Calculated properties

Crystal  System  Method  Remark  Binding energy Eb of the fluorine 1s level with respect to the vacuum level of the surface without adsorbates (calibrated to one measured line) [eV]
fluorinated (001)-oriented m-HfO2 slab with 7.6 bridge-bonded F atoms per nm²  F atom (in F5Mo; bonded to Mo; F-Mo 1.85 Å) of reacted MoF6 (split into F5Mo (on Hf and O) and F (on Hf)), areal coverage of 0.95 per square nanometer  PBEsol ΔSCF on r2SCAN+rVV10 geometries  its lab check passed, but had no case like this; one of several forms of this termination; the surface is metastable, as it has a lower form; other products may be lower; less sure, as electrons probably drifted into a level that the hole pulls down  690.86
AlN(0001), with three F for every four top Al atoms  surface F atom (bonded to 2 Al; 0.3 Å below the adsorbate-free surface's top heavy atom; one of 2 alike) beside reacted CF2 (split into C (on Al and N) and 2 × F (on Al)), coverage 1.00 per nm²  HSE06 ΔSCF on r2SCAN+rVV10 geometries  its lab check passed, but had no case like this; the slab has an unscreened polarization field; the slab's own field lowers the top's lines by roughly 0.55 eV against the substrate's; other products may be lower  692.75
hydroxylated wurtzite ZnO(0001) surface with 5.6 OH per nm² in bridge sites  F atom (in ClF2; bonded to Cl, and to Zn of the surface) of reacted ClF3 (split into ClF2 (on O and Zn) and F (on Zn)), areal coverage of 0.92 per square nanometer  PBEsol ΔSCF on r2SCAN+rVV10 geometries  its lab check passed, but had no case like this; the slab has an unscreened polarization field; the slab's own field lowers the top's lines by roughly 0.2 eV against the substrate's; other products may be lower; less sure, as electrons probably drifted into a level that the hole pulls down  687.54
Si(111), with one F on each top Si atom  surface F atom (bonded to B of the adsorbate; 2.7 Å above the adsorbate-free surface's top heavy atom) beside reacted BCl3 (split into BCl2F (with F from the slab, with no bond to the surface) and Cl (on Si)), coverage 0.87 per nm²  r2SCAN ΔSCF on r2SCAN+rVV10 geometries  its lab check passed, but had no case like this; an idealized termination; other products may be lower  693.08